{"compound": "NaInO2", "space_group": "No. 166", "system": "[0001] axis strained uniaxially by -0.75%", "method": "SevenNet-0 (machine-learned potential)", "strain energy per atom [meV atom⁻¹]": 0.292, "tension-positive uniaxial stress [GPa]": -0.973}
{"compound": "Ca3BN3", "space_group": "No. 123", "system": "-1.2% isotropic strain within the (001) plane", "method": "SevenNet-l3i5 (machine-learned potential)", "strain energy per atom [meV atom⁻¹]": 2.013, "mean in-plane stress σ_∥ (positive = tensile) [GPa]": -1.827}
{"compound": "GaAl2P2Sb", "space_group": "No. 156", "system": "[0001] axis strained uniaxially by +2%", "method": "DFT-LDA", "strain energy per atom [meV atom⁻¹]": 3.759, "tension-positive uniaxial stress [GPa]": 2.694}
{"compound": "BN", "space_group": "No. 216", "system": "-4.5% isotropic strain within the (001) plane", "method": "SevenNet-0+D3(BJ) (machine-learned potential)", "strain energy per atom [meV atom⁻¹]": 49.54, "mean in-plane stress σ_∥ (positive = tensile) [GPa]": -32.35}
{"compound": "MgZnO2", "space_group": "No. 187", "system": "-2% isotropic strain within the (0001) plane", "method": "DFT-LDA", "strain energy per atom [meV atom⁻¹]": 7.842, "mean in-plane stress σ_∥ (positive = tensile) [GPa]": -6.089}
{"compound": "fcc Li", "system": "+3.6% isotropic strain within the (110) plane", "method": "MEAM (force field)", "strain energy per atom [meV atom⁻¹]": 4.414, "mean in-plane stress σ_∥ (positive = tensile) [GPa]": 0.897}
{"compound": "GaBP2", "space_group": "P-4m2", "system": "-1.5% biaxial strain in the (001) plane", "method": "optB88-vdW", "strain energy per atom [meV atom⁻¹]": 4.997, "mean in-plane stress σ_∥ (positive = tensile) [GPa]": -3.392}
{"compound": "HfSiC2", "space_group": "P-4m2", "system": "+2% biaxial strain in the (001) plane", "method": "PET-MAD-S 1.6 (machine-learned potential)", "strain energy per atom [meV atom⁻¹]": 5.809, "mean in-plane stress σ_∥ (positive = tensile) [GPa]": 3.534}
{"compound": "ZnO", "system": "-0.8% isotropic strain within the (0001) plane", "method": "GGA-PBE", "strain energy per atom [meV atom⁻¹]": 1.125, "mean in-plane stress σ_∥ (positive = tensile) [GPa]": -1.719}
{"compound": "3C-SiC", "space_group": "F-43m", "system": "-2% uniaxial strain along [110]", "method": "PBE+D3(BJ)", "strain energy per atom [meV atom⁻¹]": 6.299, "tension-positive uniaxial stress [GPa]": -10.01}
{"compound": "zinc-blende GaSb", "space_group": "F-43m", "system": "+3% uniaxial strain along [001]", "method": "PW91", "strain energy per atom [meV atom⁻¹]": 4.379, "tension-positive uniaxial stress [GPa]": 1.696}
{"compound": "MgZnSe2", "space_group": "No. 166", "system": "+3.38% shear, axes [11-20] and [0001]", "method": "r²SCAN", "strain energy per atom [meV atom⁻¹]": 2.197, "shear stress τ [GPa]": 1.038}
{"compound": "antifluorite Rb2S", "space_group": "No. 225", "system": "(001) in-plane biaxial strain of +1.6%, no out-of-plane cell relaxation", "method": "MS2", "strain energy per atom [meV atom⁻¹]": 1.537, "mean in-plane stress σ_∥ (positive = tensile) [GPa]": 0.638}
{"compound": "B2 RuAl", "space_group": "No. 221", "system": "(001) in-plane biaxial strain of +2.4%, no out-of-plane cell relaxation", "method": "optB88-vdW", "remark": "doubtful", "strain energy per atom [meV atom⁻¹]": 20.36}
{"compound": "CaC2-type BaO2", "system": "-2.4% isotropic strain within the (001) plane", "method": "GGA-PBE", "strain energy per atom [meV atom⁻¹]": 11.61, "mean in-plane stress σ_∥ (positive = tensile) [GPa]": -4.619}
{"compound": "half-Heusler ScNiSb", "system": "ε = +2.4% along [001], all other strain components zero", "method": "WC", "strain energy per atom [meV atom⁻¹]": 6.141, "tension-positive uniaxial stress [GPa]": 4.756}
{"compound": "rutile-type SiO2", "system": "[110] axis strained uniaxially by +2%", "method": "BKS (force field)", "strain energy per atom [meV atom⁻¹]": 5.596, "tension-positive uniaxial stress [GPa]": 11.45}
{"compound": "α-LiAlO2", "system": "+0.8% isotropic strain within the (11-20) plane", "method": "r²SCAN", "strain energy per atom [meV atom⁻¹]": 0.918, "mean in-plane stress σ_∥ (positive = tensile) [GPa]": 2.911}
{"compound": "wurtzite GaN", "space_group": "P63mc", "system": "-1% biaxial strain in the (0001) plane", "method": "GGA-PBE", "strain energy per atom [meV atom⁻¹]": 3.439, "mean in-plane stress σ_∥ (positive = tensile) [GPa]": -4.199}
{"compound": "β-SrCN2", "space_group": "No. 166", "system": "+0.8% isotropic strain within the (0001) plane", "method": "PET-OMAD-S (machine-learned potential)", "strain energy per atom [meV atom⁻¹]": 0.569, "mean in-plane stress σ_∥ (positive = tensile) [GPa]": 0.662}
{"compound": "B2NP", "space_group": "No. 38", "system": "[100] axis strained uniaxially by -1.5%", "method": "GFN1-xTB (tight binding)", "strain energy per atom [meV atom⁻¹]": 3.248, "tension-positive uniaxial stress [GPa]": -6.607}
{"compound": "oldhamite (CaS)", "system": "-0.8% isotropic strain within the (111) plane", "method": "r²SCAN", "strain energy per atom [meV atom⁻¹]": 1.221, "mean in-plane stress σ_∥ (positive = tensile) [GPa]": -0.978}
{"compound": "hexagonal La2O3", "space_group": "P-3m1", "system": "-1.2% uniaxial strain along [0001]", "method": "LAK", "strain energy per atom [meV atom⁻¹]": 0.875, "tension-positive uniaxial stress [GPa]": -1.080}
{"compound": "BeHgS2", "space_group": "No. 160", "system": "ε = +3.6% along [0001], all other strain components zero", "method": "PET-OMat-S (machine-learned potential)", "strain energy per atom [meV atom⁻¹]": 12.19, "tension-positive uniaxial stress [GPa]": 5.276}
{"compound": "magnesite (MgCO3)", "space_group": "R-3c", "system": "+1.6% biaxial strain in the (10-10) plane, other dimensions held", "method": "PET-MAD-S 1.6 (machine-learned potential)", "strain energy per atom [meV atom⁻¹]": 3.759, "mean in-plane stress σ_∥ (positive = tensile) [GPa]": 3.875}
{"compound": "B2 RhAl", "space_group": "No. 221", "system": "[111] axis strained uniaxially by -1%", "method": "PET-OMAD-S (machine-learned potential)", "strain energy per atom [meV atom⁻¹]": 1.204, "tension-positive uniaxial stress [GPa]": -2.978}
{"compound": "zincblende BeTe", "system": "+3.6% isotropic strain within the (110) plane", "method": "GFN1-xTB (tight binding)", "strain energy per atom [meV atom⁻¹]": 32.92, "mean in-plane stress σ_∥ (positive = tensile) [GPa]": 6.525}
{"compound": "Sr2NH", "space_group": "No. 166", "system": "[11-20] axis strained uniaxially by +1.2%", "method": "SevenNet-0+D3(BJ) (machine-learned potential)", "strain energy per atom [meV atom⁻¹]": 0.585, "tension-positive uniaxial stress [GPa]": 0.810}
{"compound": "AlB2-type YB2", "system": "-2.4% isotropic strain within the (0001) plane", "method": "MACE-MPA-0 (machine-learned potential)", "strain energy per atom [meV atom⁻¹]": 17.31, "mean in-plane stress σ_∥ (positive = tensile) [GPa]": -9.891}
{"compound": "NaN3", "space_group": "R-3m", "system": "-1.6% biaxial strain in the (0001) plane", "method": "PET-OMAD-S (machine-learned potential)", "strain energy per atom [meV atom⁻¹]": 0.678, "mean in-plane stress σ_∥ (positive = tensile) [GPa]": -0.487}
{"compound": "GaP", "system": "-2.4% isotropic strain within the (001) plane", "method": "GFN1-xTB (tight binding)", "strain energy per atom [meV atom⁻¹]": 9.146, "mean in-plane stress σ_∥ (positive = tensile) [GPa]": -2.805}
{"compound": "InGaP2", "space_group": "No. 156", "system": "[0001] axis strained uniaxially by +3.6%", "method": "GFN1-xTB (tight binding)", "strain energy per atom [meV atom⁻¹]": 11.97, "tension-positive uniaxial stress [GPa]": 4.398}